Simulation summary

cubic CaInPbSc (space group F4̄3m) / SOGGA / formation energy: -0.39 eV per atom
monoclinic AsMg₄N₆P (space group Cm) / MS-B86bl / hole mass (harmonic mean over directions): 1.355 m_e / energy of mixing from Mg2PN3 and Mg2AsN3 in the Cmc21 structure: 7.111 meV/atom
rhombohedral BeK₃P₂Rb (space group R3m) / HSE06 / calculated band gap: 1.75 eV
monoclinic CsKLi₂S₄Zr (space group P2) / PET-OMAD-S (machine-learned potential) (remark: doubtful: the cell is unstable against strain in DFT) / shear modulus (Hill average): 8.75 GPa / Young's modulus (Hill average): 22.27 GPa / Poisson's ratio (Hill average): 0.273 / longitudinal speed of sound in a polycrystal: 3.165 km/s / transverse speed of sound in a polycrystal: 1.769 km/s / elastic Debye temperature: 196.0 K
hexagonal InPt₅ (space group P6̄2m) / mBEEF / density of states within about 0.2 eV of the Fermi level: 1.069 states/eV per atom
Cs3KAu2AsP (space group Pm) / r2SCAN / volume: 34.6 Å³ per atom
monoclinic MnO₇P₂Zn (space group C2) / PBEsol / magnetic moment: 0.45 μB per atom
LiInS2 (space group Pmn21) / LDA (remark: doubtful: it includes the strain energy of another functional's geometry) / formation energy: -0.94 eV per atom